| compound | symmetry | system | method | remark | highest phonon wavenumber at q = 0 (without LO–TO splitting) [1/cm] |
|---|---|---|---|---|---|
| PdV2O6 | P-1 | on the lattice of CuV2O6 | PBEsol | without LO-TO splitting | 932 |
| Al4NP3 | Amm2 | - | MACE-MPA-0 (machine-learned potential) | without LO-TO splitting | 548 |
| Mg3PdGa2Al3 | P-62m | - | PBEsol | without LO-TO splitting | 302 |
| In2BNP2 | Cm | - | PBEsol | without LO-TO splitting | 934 |
| Y-Co-Cu compound Y5Co4Cu | P4/mmm | - | PBEsol | without LO-TO splitting | 209 |
| AgCuZnGeTe4 | I-4 | +1.5% biaxial strain in the (001) plane | PBEsol | without LO-TO splitting | 211 |
| Ba-Cu-Zn-Ga compound BaCuZnGa2 | I-4m2 | - | PET-MAD-S 1.6 (machine-learned potential) | without LO-TO splitting | 191 |
| BSi2As | I-42d | +0.75% biaxial strain in the (001) plane | PBEsol | without LO-TO splitting | 736 |